Calculated properties

the gas-phase dissociative ionization e⁻ + MoCp(CO)2(NO) → MoCp(CO)(NO) + CO⁺ + 2 e⁻ / r²SCAN-D4//ωB97X-D3(BJ) (remark: not checked against measurements) / thermochemical threshold energy at 0 K: 16.27 eV
clean rutile TiO2(110) surface, reaction Ti(CH3COO)* + CH3COOH(g) → Ti(CH3COO)2* + H* (on O) at a top Ti atom (originally bonded to 5 O), 1.15 nm² slab cell / ωB97M-V//r²SCAN+rVV10 (remark: not checked against measurements; a state may be metastable; sensitive to the slab's thickness) / reaction energy of the ligand's uptake: -0.86 eV
freestanding (111)-oriented Hf0.5Zr0.5O2 thin film 5 cation layers thick, cut from the ferroelectric orthorhombic Pca2_1 phase, P ∥ c, alternating Hf/Zr planes, 5 H2O(ads)/45 Å² on each face / PBEsol on r²SCAN+rVV10 geometries (remark: not checked against measurements) / energy of the crystal that it was cut from relative to the bulk monoclinic (P21/c) phase: 55.2 meV per cation
reaction HMe-amd* → Me-amd* + H* on Al/Ni-terminated NiAl(110), HMe-amd: N,N'-dimethylacetamidine, Me-amd: N,N'-dimethylacetamidinate / r²SCAN+rVV10//rev-vdW-DF2 (remark: the same calculation in rev-vdW-DF2 missed its lab check) / activation barrier from the adsorbed reactant: 0.63 eV / energy of the transition state relative to the gas-phase reactant: -0.94 eV
initially clean monoclinic ZrO2(-111) with 6.8 HF per nm² adsorbed, 1.33 nm² slab cell / r²SCAN+rVV10 (remark: a rebuilt layer, which a real surface needn't reach) / highest occupied level of the slab (relative to vacuum): -7.43 eV / lowest unoccupied level of the slab (relative to vacuum): -3.36 eV
the gas-phase protolysis HfCl4 + CH3OH → Hf(CH3O)Cl3 + HCl / PW6B95-D3(BJ)//ωB97X-D3(BJ) (remark: the same calculation in ωB97M-V missed its lab check on transition metals' reaction enthalpies) / reaction enthalpy at 298 K: -4.4 kJ/mol
Ge(111) surface with each topmost Ge atom bonded to one Cl atom, etch step (*Ge)3GeCl + H2O(g) → (*Ge)3Ge(OH) + HCl(g) (H2O replacing Cl), A_cell = 1.25 nm² / transition-state theory on HSE06-D3(BJ)//r²SCAN+rVV10 with a ωB97M-V cluster correction (remark: r2SCAN+rVV10 missed its lab check on barriers) / log10 of the rate of crossing the barrier in s⁻¹ (from the gas at 1 Torr, per free site, 25 °C): -12.7 / log10 of the rate of crossing the barrier in s⁻¹ (from the gas at 1 Torr, per free site, 250 °C): -6.7 / log10 of the rate of crossing the barrier in s⁻¹ (from the gas at 1 Torr, per free site, 600 °C): -3.3 / log10 of the rate constant of crossing the barrier in s⁻¹ (from the adsorbed state, 25 °C): -6.1
an O vacancy near the interface of amorphous HfO2 on amorphous SiO2, 0.3 Å into the amorphous HfO2 from interface 1, total charge 0, reaction: the O vacancy + H2 → 2 H on its cations / DFT-HSE06 (remark: one path at one site in one model; the H2 is bound to the site; the reactants have a lower arrangement; not checked against measurements) / forward barrier: 0.23 eV / reaction energy (final less initial state): -1.17 eV
O vacancy in amorphous In–Ga–O with a cation ratio In:Ga of 1:1, S4 (180-atom structural model) / DFT-r2SCAN (remark: a learned potential made the glass; not checked against measurements) / mean energy over all O sites, relative to the most stable form found (charge +2, each only locally relaxed): 1.86 eV / standard deviation of the energy over all O sites (charge +2, each only locally relaxed): 0.76 eV
4H-SiC, vacancy-chlorine pair (VC–ClC), hh configuration (hexagonal C site + hexagonal C site), total magnetic moment 1 μB for q = 0 and 0 μB for q = -1 / DFT-HSE06 (remark: such energies were too low in their lab check) / vertical photoionization energy (electron release from charge -1): 0.86 eV / vertical emission energy if radiative (hole capture at charge -1): 2.28 eV
reactant complex for gas-phase abstraction from ZrCl4 by CH3 to give ZrCl3 and CH3Cl, doublet state / r²SCAN-D4//ωB97X-D3(BJ) (remark: not checked against measurements) / enthalpy at 298 K relative to the separated reactants: -16.2 kJ/mol
RuAl [Pm-3m, #221], W substituting for Al at the unstable stacking fault for [001] slip on the (110) plane / PBEsol on r²SCAN geometries (remark: not checked against measurements; the reference site may not be converged; the straight path's top, though a path that relaxes sideways is lower) / segregation energy (on the site nearest the fault plane, negative if bound): 0.873 eV / segregation energy (on the lowest site near the fault, negative if bound): 0.014 eV
In-Zn-O in the amorphous phase (In:Zn at. ratio 5:1), Zn atom (neighbours O at 2.01, 2.09 and 2.13 Å; H at 1.76 and 1.85 Å; nearest metal Zn at 2.88 Å; 1.74 Å from the defect) at an O vacancy holding two H (charge 0; as two H on metals; the missing O was bonded to 4 In and 1 Zn; nearest metals Zn at 1.7 Å, In at 2.4 Å, In at 2.6 Å, In at 2.7 Å and In at 2.7 Å) / LAK ΔSCF on r²SCAN geometries (remark: not checked against measurements; a learned potential made the glass) / core-level Zn 2p binding-energy shift (relative to its element's mean in the defect-free film): 0.34 eV
H loss from SiH4* to give SiH3* and H* on the Si-terminated (112) facet of tetragonal-phase MoSi2 already carrying 14.5 F adatoms per nm², slab cell with a surface area of 1.24 nm² / harmonic transition-state theory on RPBE//rev-vdW-DF2 (remark: the surface itself rearranges; the layer rearranges into a higher form than its reference, and a lower one may exist; an adsorbed state may be short-lived; the layer has a lower arrangement that the search missed; the barrier may be too high, as the path starts above the reactants' lowest state; the saddle has no imaginary mode on a rigid slab; may include a further rebuilding of the surface) / log10 of the backward rate constant in s⁻¹ (300 °C, per site at unit coverages): 1.4
step BH3* + F* → BH2* + HF* on Mo(110) with a preadsorbed F coverage of 10.7 nm⁻², slab cell with a surface area of 1.12 nm² / harmonic transition-state theory on rev-vdW-DF2 (remark: this method missed its lab check on clean surfaces' barriers; the layer rearranges into a higher form than its reference, and a lower one may exist; an adsorbed state may be short-lived; the layer has a lower arrangement that the search missed) / log10 of the backward rate constant in s⁻¹ (300 °C, per site at unit coverages): 6.4
F-covered AlN(10-10) at a coverage of 19.4 F atoms/nm², starting from the clean surface, 0.93 nm² slab cell / RPBE//r²SCAN+rVV10 (remark: a rebuilt layer, which a real surface needn't reach) / shift of the vacuum level from the unmodified surface (against the potential deep in the slab): 2.25 eV
gas-phase dissociation Co(allyl)(CO)3⁻ (rearranged) → Co(CO)3⁻ + allyl / ωB97M-V//ωB97X-D3(BJ) (remark: not checked against measurements; far from the other functionals; the double hybrid and the other functionals disagree) / dissociation energy at 0 K: 1.49 eV
Zn + Cs system (two neutral atoms in free space), spin treatment: unrestricted, state: lowest found / scalar-relativistic r²SCAN / net number of unpaired spins (0.3 Å apart): 1 / net number of unpaired spins (0.35 Å apart): 1 / net number of unpaired spins (0.4 Å apart): 1 / net number of unpaired spins (0.45 Å apart): 5 / net number of unpaired spins (0.5 Å apart): 3 / net number of unpaired spins (0.6 Å apart): 3
the aqueous oxidation of the Ge-H bond of Ge(GeH3)F2-H (a cluster model of germanium) by HO2⁻, 3 further explicit waters, etchant at 1 mol/L, multistep oxidation / ωB97M-V/SMD//B3LYP-D4 (remark: this method missed its lab check; probably too high, as this functional overestimates saddles with a long O-O bond; ωB97M-V's barriers for Ge and SiGe are far above those from measured etch rates) / Gibbs energy barrier at 25 °C (largest rise from the reactants or any minimum reached first, even off the path): 124.8 kJ/mol / log10 of the Eyring rate per bond in s⁻¹ (25 °C, 1 mol/L of etchant): -9.1 / log10 of the second-order Eyring rate constant per bond in L mol⁻¹ s⁻¹ (25 °C, dilute limit): -2.2
methylated amorphous SiO2 (a model of SiOCH), with 2.8 Si-CH3 and 1.4 OH per nm², reaction O-H* + Mo(NtBu)2(NMe2)2 → O-Mo(NtBu)2(NMe2)* + HNMe2 (Mo(NtBu)2(NMe2)2 = bis(tert-butylimido)bis(dimethylamido)molybdenum), 1.45 nm² cell, gas at 10 Pa / transition-state theory on ωB97M-V//r²SCAN+rVV10 (remark: r2SCAN+rVV10 missed its lab check on sticking probabilities; one patch of a glass that a learned potential made; the slab may have a lower form) / Arrhenius activation energy of the reaction from the adsorbed state (250 °C): 0.21 eV / log10 of the rate constant of the reaction from the adsorbed state in s⁻¹ (250 °C): 10.4 / log10 of the reverse rate constant in s⁻¹ (250 °C): 5.0 / log10 of the reaction probability per collision (250 °C): -0.3
H* + Ta(CH3)4Cl* → CH4* + Ta(CH3)3Cl* on Al-terminated Al3Ta(110) / rev-vdW-DF2 (remark: this method puts whole depositions too far uphill) / reaction energy (each species adsorbed separately): -1.36 eV
the reaction cyclo[C(CH2CH3)(SiI2)CHCHCHCH]* → (EtCp)* + SiI2* on Ru/Si-terminated CsCl-type RuSi(110) / r²SCAN+rVV10//rev-vdW-DF2 (remark: the same calculation in rev-vdW-DF2 missed its lab check) / activation barrier from the adsorbed reactant: 1.28 eV
3C-SiC (F-43m) with Te on 1.56% of the C sites (7.6×10²⁰ cm⁻³), periodic array of neutral dopants, at the undoped r2SCAN lattice, no spin-orbit coupling / DFT-r2SCAN (remark: not checked against measurements) / Fermi level above the conduction band edge (undoped host with as many electrons in jellium): 0.644 eV
a-Al2O3 slab with 7.2 surface OH per nm², reaction [C5H7O2]* + Mo(cht)(CO)3 → [C5H7O2]Mo(cht)(CO)2* + CO (Mo(cht)(CO)3 = tricarbonyl(cycloheptatriene)molybdenum) at a full inhibitor layer of acetylacetone (enol) (bound by Hacac + OH* → C5H7O2* + H2O; 3.6 per nm²), less one molecule per cell,, 1.11 nm² surface unit cell, gas-phase pressure of 10 Pa / transition-state theory on HSE06-D3(BJ)//r²SCAN+rVV10 (remark: not checked against measurements; a lower path may exist; from a constrained structure, not a true saddle; one patch of a glass that a learned potential made; the slab has a lower form; the top may be a constrained point on the way into the layer; with estimated vibrations) / log10 of the net rate per site in s⁻¹, ignoring competing reactions (150 °C): -28.1 / log10 of the net rate per site in s⁻¹, ignoring competing reactions (250 °C): -23.2 / log10 of the net rate per site in s⁻¹, ignoring competing reactions (350 °C): -19.8